DFT results

Q: What does rev-vdW-DF2 give for HfTaGaC in P-3m1, trigonal (+1% biaxial (11-20) strain at constant perpendicular cell length)?
A: The calculated energy band gap is 0.00 eV.